Calculated properties

Compound & Case & Functional & Remark & Co-N distance in the transition state (breaking bond) [Å] & Magnitude of the transition state's imaginary frequency (rigid slab) [cm-1] & Net Bader charge on the adsorbate in the transition state [e] & Zero-point correction to the forward barrier [eV] \\
\hline
reaction Co(CO)3(NO)* → Co(CO)3* + NO* on Co/Si-terminated CoSi(100) precovered with 3.4 CO per nm² & 1.17 nm² of surface per periodic cell & rev-vdW-DF2 & the barrier may be too high, as the path starts above the reactants' lowest state & 2.37 & 98 & -1.16 & -0.04 \\